ωB97X-D3(BJ) gives gaseous PbF2 (name: lead difluoride) a centre-to-ligand Pb–F distance of 2.039 Å and a F-Pb-F bond angle of 96 °.